First-principles data

We ran DFT (r2SCAN) on monoclinic SrRh2(SeO3)4 (P2/m, #10) and found that its elastic constant (C46) is -0.6 GPa.
When tetragonal Nb5Mn4Fe (P4/mmm, #123) is calculated with DFT (r2SCAN), the elastic constant (C11) is 413 GPa, the elastic constant (C12) is 122 GPa, the elastic constant (C13) is 133 GPa, the elastic constant (C33) is 370 GPa, the elastic constant (C44) is 75.0 GPa and the elastic constant (C66) is 69.4 GPa.
When monoclinic CsMn4O8 (C2/m, #12) is calculated with r2SCAN+U, the elastic constant (C46) is -0.7 GPa.
We ran DFT (r2SCAN) on monoclinic Sc3Ru2Ga4 (C2/m, #12) and found that its elastic constant (C46) is 6.2 GPa.